Simulation summary

| formula | symmetry | system | functional | remark | density of states within about 0.4 eV of the Fermi level [states/eV per atom] |
|---|---|---|---|---|---|
| AuCuNi3Sn2 intermetallic | P1 | neutral tin antisite on the gold site, calculated in a cell of 35 atoms | HISS | - | 0.384 |
| WRu2Ni | P4/mmm | neutral Ni-on-W antisite, 32-atom cell | DFT-r2SCAN | - | 0.789 |
| VAl2 intermetallic | Fddd | germanium at the aluminum position (next to 8 Al and 4 V), 1 of 32 replaced | optPBE-vdW | - | 0.675 |
| Cu2PSe4 | I-42m | iodine at the selenium position, 1 of 20 replaced | DFT-r2SCAN | - | 0.634 |
| silver copper iodide (AgCu2I4) | P-42m | - | GFN1-xTB (tight binding) | - | 1.495 |
| molybdenum nitride (MoN) | P31c | hafnium at the molybdenum position (site 1 of 2), 1 of 24 replaced | DFT-HSE06 | doubtful: the cells may differ in a second way, such as a distortion that only some of them made, so their differences needn't come from the stated change | 0.286 |
| WPd2 intermetallic | I4/mmm | molybdenum at the tungsten position, with 20% molybdenum | DFT-HSE06 | - | 0.552 |
| zirconium molybdenum carbide (Zr2Mo2C3) | P-1 | chlorine at the carbon position (next to 3 Mo and 3 Zr), 1 of 15 replaced | DFT (LDA) | - | 0.445 |